{"compound": "the second transition state in the aqueous oxidation of the Si-C bond of Si(OH)2F-CH3 (a cluster model of a low-k organosilicate) by peracetic acid", "system": "3 further explicit waters, etchant at 1 mol/L, multistep oxidation; at this point: C-O forms, Si-C breaks and O-O breaks", "method": "ωB97M-V/SMD//B3LYP-D4", "remark": "probably too high, as this functional overestimates saddles with a long O-O bond", "Wiberg bond index (WBI) for the Si-C bond to the departing group": 0.51, "IAO-derived charge of the silicon center [e]": 1.88, "IAO partial charge of the leaving carbon atom [e]": -0.76}